Computed values

crystal & symmetry & case & functional & remark & result \\
\hline
an isolated pair of neutral Ne and Bi atoms & - & lowest electronic state found, relative to the separate atoms & scalar-relativistic PBE0 & not checked against measurements; lacks spin-orbit coupling, which matters here & pair interaction energy at an interatomic distance of 2.6 Å 0.452 eV; pair interaction energy at an interatomic distance of 2.8 Å 0.242 eV; pair interaction energy at an interatomic distance of 3 Å 0.127 eV; pair interaction energy at an interatomic distance of 3.25 Å 0.054 eV; pair interaction energy at an interatomic distance of 3.5 Å 0.021 eV \\
amorphous In-Ga-Zn oxide (In:Ga:Zn = 5:1:3) & - & O atom (neighbours Ga at 1.89 Å (which has 5 O), Zn at 2.06 Å (5 O), In at 2.10 Å (6 O), In at 2.12 Å (5 O)), defect-free, quenched sample 3, 1 eV broadening, energy scale calibrated to ZnO's measured peak & r²SCAN with a full core hole & such values missed their lab check; a learned potential made the glass & O K-edge absorption onset at a cross section of 0.25 Mb 532.33 eV; O K-edge XAS intensity-weighted average energy (IWAE, 528–548 eV) 539.05 eV; location of the 1st of 4 maxima in the O K-edge absorption cross-section 534.8 eV; hν at the 2nd of 4 O K-edge absorption maxima 538.8 eV; O K-edge absorption peak energy (3rd of 4 peaks) 540.9 eV; photon energy of the 4th of 4 absorption maxima at the oxygen K edge 543.4 eV \\
amorphous InGaZnO4 cooled from the melt at 3 K/ps & - & O vacancy (charge +1; the missing O was bonded to 2 Ga and 2 Zn; nearest metals Ga at 1.8 Å, Zn at 2.0 Å, Zn at 2.3 Å, Ga at 2.4 Å and Ga at 3.6 Å) & r²SCAN & not checked against measurements; a learned potential made the glass; this form is never the stable one in HSE06 & overall ESR hyperfine broadening from In, Ga and H nuclei (standard deviation σ) 53.5 mT; standard deviation of the full EPR spectrum due to In, Ga and H hyperfine splittings excluding the largest-contributing nucleus 6.5 mT; participation ratio (PR) of the spin density as a fraction of a roughly 170-atom cell 0.050 \\
OH-terminated amorphous Ta2O5 (4.7 OH nm⁻²) & - & reaction O-H* + HfCp(NMe2)3 → O-Hf(C5H5)(NMe2)2* + HNMe2 (HfCp(NMe2)3 = (cyclopentadienyl)tris(dimethylamido)hafnium), 1.27 nm² cell, gas at 10 Pa & transition-state theory on rev-vdW-DF2//r²SCAN+rVV10 & this method missed its lab check on sticking probabilities; an upper limit; no saddle was found; one patch of a glass that a learned potential made; the slab has a lower form & log10 of the probability of reaction per gas-surface collision at 250 °C 0.0 \\
bare TiN(100) & - & benzenethiol adsorbed, 1.16 nm² cell & transition-state theory on rev-vdW-DF2//r²SCAN+rVV10 & not checked against measurements & kB T² d ln k_des/dT for molecular desorption at 250 °C 0.93 eV; decadic logarithm of the molecular desorption rate constant in s⁻¹ at 150 °C 6.3; decadic logarithm of the molecular desorption rate constant in s⁻¹ at 250 °C 8.4; decadic logarithm of the molecular desorption rate constant in s⁻¹ at 350 °C 9.9; decadic logarithm of the molecular desorption rate constant in s⁻¹ at 450 °C 10.9 \\
isolated neutral In–Pb diatomic system & - & lowest electronic state found, spin-unrestricted & scalar-relativistic r²SCAN & - & expectation value of the total spin-squared operator S² at r = 0.4 Å 0.79; expectation value of the total spin-squared operator S² at r = 0.45 Å 0.76; expectation value of the total spin-squared operator S² at r = 0.5 Å 0.75; expectation value of the total spin-squared operator S² at r = 0.6 Å 3.76; expectation value of the total spin-squared operator S² at r = 0.7 Å 0.76; expectation value of the total spin-squared operator S² at r = 0.8 Å 0.75 \\
single interstitial Cu atom in a-Y2Si2O7 & - & charge +1, mean over cells & r²SCAN & a learned potential made the glass & Bader net charge qB of Cu at the top of the migration barrier 0.70 e; total magnetic moment at the transition state of migration 0 Bohr magnetons; first-neighbor distance of Cu at the saddle point for migration 1.93 Å; elastic strain energy of the glass network at the migration transition state 1.13 eV \\
SiCl2CH2CHCH2 dissociation into CH2CHCH2 and SiCl2 on the Ni-terminated (100) surface of δ-Ni2Si (lattice axes b < a < c) & - & - & rev-vdW-DF2 & - & C-Si bond length in the transition state (breaking bond) 2.12 Å; rigid-slab imaginary frequency at the first-order saddle point, given as a positive number 46 1/cm; total net Bader charge of the adsorbed species in the TS geometry -0.18 e; zero-point energy contribution to the forward activation barrier -0.04 eV \\
O-vacancy defect near the interface between Al2O3 and GaN(0001) & - & 2.9 Å into the amorphous Al2O3 from interface 2, the N face, (000-1), of GaN against Al2O3, at a site bonded to 3 Al, Fermi level at the VBM of GaN, against O2 molecules & HISS & one site in one model; includes a wider rearrangement of the stack; a lower structure may be missing; not checked against measurements & E_form(q = +2) 2.05 eV \\
adsorption structure of HF on dehydrated a-SiO2 bearing 1.4 free OH nm⁻² and strained, surface-exposed silicon atoms & - & coverage 0.69 per nm², intact & RPA@PBEsol//r²SCAN+rVV10 & not checked against measurements; one small patch, and a learned potential made the glass; the surface is metastable, as it has a lower form & Ead (negative values indicate attraction to the surface) -0.57 eV \\
gas-phase reaction CH3CH2CH2CH3 → CH3CHCHCH3 + H2 & - & - & PBE0-D3(BJ) & not checked against measurements & 298 K enthalpy of reaction 129.0 kJ/mol; molar reaction entropy at 298 K, 1 bar 123 J/(mol K) \\
Si DB with Si_2O backbonding near the Al2O3/Si(001) interface & - & 0.6 Å into the Si from interface 2, the lower (001) face of Si against Al2O3, total charge 0, reaction: Si-H → bare Si + H in a nearby bond & r²SCAN + harmonic transition-state theory & one path at one site in one model; only H's modes are counted; no tunnelling; the same calculation in HSE06 missed its lab check & forward-rate isotope ratio, H over D, at T = 125 °C 1.9; forward-rate isotope ratio, H over D, at T = 400 °C 1.6; kinetic isotope effect on the reverse rate constant, kH/kD, at 125 °C 1.7; kinetic isotope effect on the reverse rate constant, kH/kD, at 400 °C 1.5 \\
P42/nmc tetragonal Hf0.5Zr0.5O2, Y on 12.5% of cation sites, compensating O vacancies on 3.12% of O sites & - & clamped to the polar phase's (001) plane at +2% biaxial strain, in its own lowest orientation, one quasi-random Hf14Zr14Y4O62 cell & HSE06 on r²SCAN+rVV10 geometries & not checked against measurements; the tetragonal cell is distorted, and is tetragonal only on average & theoretical band gap (counting any defect levels) 5.50 eV \\
the gas-phase abstraction ZrF4 + SiH3 → ZrF3 + SiH3F & - & - & transition-state theory with Eckart tunneling on CCSD(T)//ωB97X-D3(BJ) & not checked against measurements; its basis overbinds saddles with such heavy atoms, so the barrier is probably too low & common logarithm of the high-pressure limiting rate coefficient in cm³ molecule⁻¹ s⁻¹ at 100 °C -19.2; common logarithm of the high-pressure limiting rate coefficient in cm³ molecule⁻¹ s⁻¹ at 200 °C -17.8; common logarithm of the high-pressure limiting rate coefficient in cm³ molecule⁻¹ s⁻¹ at 300 °C -16.8; common logarithm of the high-pressure limiting rate coefficient in cm³ molecule⁻¹ s⁻¹ at 400 °C -16.2 \\
amorphous SiBCN with 8 at.% H (Si28B24N54C8H10 model) & - & reaction B-N + NH3 → B-NH2 + H-N of one molecule with one B-N bond, at one 1.51 Å bond picked for a low product, with the attacked B bonded to 3 N, and the leaving N to 1 B and 2 Si at angles of 96° and 105° to the bond & r²SCAN+rVV10 & this method missed its lab check on reaction energies; the glass is a bond-switching model; this glass's gap and easiest reactions may be those of defects & reaction Gibbs energy at 25 °C and 1 bar partial pressure of each gas -1.68 eV; reaction Gibbs energy at 400 °C and 1 bar partial pressure of each gas -1.08 eV; reaction Gibbs energy at 900 °C and 1 bar partial pressure of each gas -0.31 eV \\
hexagonal Ru & P63/mmc, No. 194 & jump of one solute Si atom into a neighboring Ru vacancy, 2.7 Å jump with fractional vector 1, 1, 0 & r²SCAN + a wind-force scattering model & this method missed its lab check; its sign is often wrong in transition metals & electron-wind coefficient K = Z*_wind ρ for current along the jump (negative for a push along the electron flow) 98 uOhm cm \\
bimolecular gas-phase insertion step SiF2 + HfCl4 → Hf(SiClF2)Cl3 & - & - & ωB97X-D3(BJ) & the bond is only partly broken in the product & Hirshfeld (stockholder) charge of hafnium in the product 0.54 e; Hirshfeld (stockholder) charge of silicon in the product 0.36 e \\
the reaction CH2CCHCCH* → CHCCHCCH* + H* on Al-terminated RuAl(100) & - & - & optB88-vdW//rev-vdW-DF2 & the same calculation in rev-vdW-DF2 missed its lab check & activation barrier relative to the adsorbed reactant 0.98 eV; transition-state energy referenced to the vapour-phase reactant -1.92 eV \\
amorphous In-Ga-Zn oxide (In:Ga:Zn = 3:2:1) & - & In atom (bonded to 6 O at 2.04 to 2.49 Å), defect-free, quenched sample 1 & LAK on r²SCAN geometries & such values missed their lab check, which had only other elements; a learned potential made the glass & indium-115 quadrupolar coupling C_Q -353 MHz \\
reaction IrCp(CO)2* → IrCp(CO)* + CO* on Ir(211) & - & - & harmonic transition-state theory on rev-vdW-DF2 & this method missed its lab check on barriers; it probably has a faster way to split & log₁₀(k_−1/s⁻¹), reverse step, per site with θ = 1 for each reacting adsorbate, T = 300 °C 6.1; log10 γ at 300 °C, γ = reaction probability per gas-surface collision 0.0 \\
OH-terminated a-Al2O3 (7.2 groups/nm²) following O–H* + Mo[NC(CH3)3]2[N(CH3)2]2(g) → O–Mo[NC(CH3)3]2[N(CH3)2]* + HN(CH3)2(g) & - & reaction Mo(NtBu)2(NMe2)* + H2 → MoH(NtBu)(NHtBu)(NMe2)*, 2.22 nm² cell & ωB97M-V//r²SCAN+rVV10 & not checked against measurements; one patch of a glass that a learned potential made; the precursor's own reaction is doubtful; the slab has a lower form & barrier height measured from the adsorbed state 1.82 eV; ETS − E(separated reactants) 1.73 eV; reaction energy from the separated reactants to the adsorbed products -0.03 eV \\
isolated neutral Ti–Sr diatomic system & - & lowest electronic state found, classical scattering by the repulsive part of the potential, Sr striking Ti at rest, by laboratory energy & scalar-relativistic r²SCAN & not checked against measurements & nuclear stopping cross section per target atom at a projectile energy of 283 eV 534 eV Å²; nuclear stopping cross section per target atom at a projectile energy of 849 eV 970 eV Å²; nuclear stopping cross section per target atom at a projectile energy of 2830 eV 1670 eV Å²; nuclear stopping cross section per target atom at a projectile energy of 8491 eV 2430 eV Å² \\
baddeleyite-type HfO2 & - & interstitial B, charge -1, atom: B with 1 O at 1.41 Å and 3 Hf at 2.31 to 2.42 Å, part of the defect & PBEsol ΔSCF on r²SCAN geometries & such values missed their lab check, which had only other elements & B 1s binding energy minus that of boron substituting for hafnium in charge state -1 -3.75 eV \\
bare tungsten(110) & - & reaction Hf(OiPr)4 → C12H27HfO4* + H* (by C-H scission; Hf(OiPr)4 = tetraisopropoxohafnium) at a full inhibitor layer of aniline (bound by aniline → C6H6N* + ½ H2; 2.0 per nm²), 1.48 nm² cell & r²SCAN+rVV10 & - & q_Bader of the reacting W atom at the transition state 0.21 e; q_Bader of the reacting C atom at the transition state -0.20 e; q_Bader of the reacting H atom at the transition state -0.12 e \\
a proton bound to O at the 180° domain wall on (010) in polar orthorhombic (Pca21) HfO2 & - & with the tetragonal pattern kept and the polar layers in register, charge +1, defect at (0.25, 0.25, 0.25) of the non-polar parent's cell, 4-fold O site, one defect per 53 Å² of wall, wall moving with oxygen staying in its cation tetrahedron & LDA on r²SCAN+rVV10 geometries & not checked against measurements & barrier to domain-wall motion in the defect-free reference, same wall area 0.191 eV \\
CoSi2(111) (bare, Si-Co-Si termination) & - & Cl atom (in Cl2In; bonded to In) of reacted InCl3 (split into Cl2In (on Co and Si) and Cl (on Co and Si)), coverage 0.91 per nm² & RPBE ΔSCF on r²SCAN+rVV10 geometries & not checked against measurements; other products may be lower; a charge-transfer final state, so the main line may lie higher & Cl 2p3/2 binding energy plus the adsorbate-free surface's work function minus the 2p3/2 binding energy of Cl bonded to In in gaseous InCl3 -2.39 eV \\
dissociative electron capture by gaseous GeHF3 to give GeHF2⁻ and atomic fluorine & - & - & r²SCAN-D4//ωB97X-D3(BJ) & not checked against measurements & thermochemical threshold at 0 K 2.86 eV \\
surface reaction MoO2Br2_ad → MoO2Br_ad + Br_ad on Si-terminated MoSi2(112) (tetragonal phase) in the presence of 12.1 coadsorbed O per nm² & - & 1.24 nm² cell & rev-vdW-DF2 & this method missed its lab check on clean surfaces' barriers; the surface itself rearranges; the layer rearranges into a higher form than its reference, and a lower one may exist; it may split as it lands; the layer has a lower arrangement that the search missed; may include a further rebuilding of the surface & activation barrier relative to the adsorbed reactant 1.95 eV \\
cubic AlPt & P213, No. 198 & free-standing 0.69 nm thick (110) film, 12 atomic layers, both faces Al-terminated and cut 0.65 Å above the next Al/Pt layer & PBEsol on rescaled r²SCAN geometries & - & Fermi-level DOS per atom 0.553 states/(eV atom) \\
transition state of the gas-phase protolysis Ir(acac)(cod) + HCl → Ir(cod)Cl + Hacac & - & singlet path; Hacac: acetylacetone (enol), acac: acetylacetonate, cod: 1,5-cyclooctadiene & ωB97X-D3(BJ) & - & imaginary frequency magnitude 695 1/cm; Hirshfeld fragment charge (first reactant) 0.14 e \\
anatase TiO2 with 2 La for Ti and 1 O vacancy in 24 formula units & - & lowest arrangement found, stress-free, space group Pmm2, the ideal anatase cell's axes a ≤ b & LDA & not checked against measurements; the anatase cell is partly reconstructed & lattice constant a 3.715 Å; b-axis lattice constant 3.765 Å; length of lattice vector c 9.702 Å; Vf.u. 33.93 Å3 \\
amorphous In-Ga-Zn oxide (In:Ga:Zn = 1:1:4) & - & O atom (bonded to 1 In and 3 Zn; 3.92 Å from the defect) at an O vacancy holding two H (charge +2; as one H on metal and a hydroxyl; the missing O was bonded to 1 Ga and 2 Zn; nearest metals Ga at 1.8 Å, Zn at 1.9 Å, Zn at 2.9 Å, Ga at 3.3 Å and Zn at 3.4 Å) & r²SCAN & not checked against measurements; a learned potential made the glass; without the cell's charged background, about 0.2 eV higher per unit of positive charge; with the core hole its sign may differ & O 1s binding energy shift in the initial-state approximation, relative to the O mean in the pristine film 0.46 eV; initial-state O 1s core-level binding energy shift relative to the same atom in the defect-free structure 0.41 eV \\